Crystal	Space group	System	Method	Remark	Result
monoclinic ClF4Ge2IK2	Pm, monoclinic	-	LDA	doubtful	hole effective mass (harmonic mean over directions) 0.473 m_0
trigonal Pt2RuSc3	P-3m1, trigonal	(10-10)-oriented surface, t_film = 3.9 Å	r2SCAN	-	work function Φ 3.62 eV
cubic Ir3Ru	Pm-3m, cubic	neutral antisite Ir on the Ru sublattice (IrRu), 32-atom supercell, Ru-rich conditions	r2SCAN	doubtful	ΔEf 0.25 eV
tetragonal AuGaSe2	P4_2/m, tetragonal	P substitutional on Se (PSe), 1-in-16 replacement	r²SCAN+D4	doubtful: it relaxed to a cell whose proportions differ from the given one's by over 8%	theoretical maximum gap around the Fermi energy 1.303 eV; theoretical energy separation between the highest filled and lowest empty states 0.861 eV
lacunar spinel GaNb4S8	-	neutral vacancy on the S sublattice (VS) (4-fold site), 26-atom cell, chemical potentials of the pure elements	LDA	doubtful: it includes the strain energy of another functional's geometry	ΔEf 3.57 eV
R-phase bismuth iron oxide	-	-	WC	-	theoretical maximum gap around the Fermi energy 1.010 eV; theoretical energy separation between the highest filled and lowest empty states 1.010 eV
tetragonal CuPd5Se8	I-4m2, tetragonal	neutral vacancy on the Pd sublattice (VPd) (4-fold site), cell size N_atoms = 28	r2SCAN	-	near-Fermi-level density of states (DOS, window half-width ≈ 0.4 eV) 0.467 states/eV per atom
orthorhombic ordered SnS0.5Te0.5	Pmc2_1, orthorhombic	-	SCAN+rVV10	-	formation energy from the elements -0.32 eV atom⁻¹
Ta7Fe6	R-3m	-	r2SCAN	-	net magnetization 0.86 μB/atom
NaBa4CuC2O10	I-42m	-	r2SCAN	doubtful	theoretical maximum gap around the Fermi energy 1.875 eV
orthorhombic B4C2CoRh3Y2	C222, orthorhombic	-	r2SCAN	-	average distance from Co to its 4 nearest neighbors 2.094 angstrom
monoclinic HfS8TiZr2	Pm, monoclinic	two-dimensional crystal, 1 monolayer	HSE06+D3	-	valence band maximum below the vacuum level 6.86 eV
infinite-layer LaNiO2	-	-	PBEsol+DMFT	-	maximum dynamically screened moment of a d shell in the paramagnetic state 0.803 μB; highest instantaneous on-site magnetic moment of the d electrons 1.082 μB
trigonal C8MoSi7	P3m1, trigonal	Ge substitutional on Si (GeSi) (site 3 of 7), 14.3% Ge doping	r2SCAN	-	near-Fermi-level density of states (DOS, window half-width ≈ 0.4 eV) 0.113 states/eV per atom
orthorhombic Hf6MnN2V	Amm2, orthorhombic	-	SevenNet-0 (machine-learned potential)	doubtful: the cell and its end members may not have kept one structure	mixing energy relative to Hf3MnN and Hf3VN in the Cmcm structure -0.949 meV atom⁻¹
pyrite-type plumbic oxide	-	-	r2SCAN	-	lattice parameter a 5.367 angstrom
wurtzite aluminium arsenide	P6_3mc, hexagonal	(11-20)-oriented surface, t_film = 14.0 Å	r2SCAN	-	average distance from each atom to its closest neighbor 2.433 angstrom; slab thickness d between the centres of the outermost atoms 12.40 angstrom; shortest interatomic distance d_min 2.392 angstrom
hexagonal AlLa3S7Ti	P6_3, hexagonal	Cl substitutional on S (ClS) (site 3 of 3), 1-in-14 replacement	r²SCAN+rVV10	-	near-Fermi-level density of states (DOS, window half-width ≈ 0.4 eV) 0.104 states/eV per atom; spin polarization P close to the Fermi level 40.69 %; total spin moment per cell 5 μB; highest spin moment of any atom 1.511 μB
trigonal Cl6Li2Te	P-31m, trigonal	-	vdW-DF-cx	-	hole effective mass (harmonic mean over directions) 2.832 m_0
Mn3Cu4Ge2	-	(10-10) film, about 12 Å thick (on the ordered crystal's own axes)	PBEsol	-	near-Fermi-level density of states (DOS, window half-width ≈ 0.2 eV) 0.492 states/eV per atom; spin polarization P close to the Fermi level -7.73 %; highest spin moment of any atom 3.479 μB
trigonal NiRh2Zn3	P-3m1, trigonal	(10-10)-oriented surface, t_film = 3.6 Å	HSE12s	-	work function Φ 4.51 eV
Pt3Ag	I4/mmm	-	r²SCAN+SOC	-	near-Fermi-level density of states (DOS, window half-width ≈ 0.4 eV) 0.993 states/eV per atom
monoclinic In3Ni7	C2/m, monoclinic	(010)-oriented surface, t_film = 3.8 Å	r2SCAN	-	average distance from each atom to its closest neighbor 2.435 angstrom; slab thickness d between the centres of the outermost atoms 2.762 angstrom; shortest interatomic distance d_min 2.361 angstrom
trigonal AgCo	P-3m1, trigonal	-	AM05	doubtful: it includes the strain energy of another functional's geometry	formation energy from the elements 0.25 eV atom⁻¹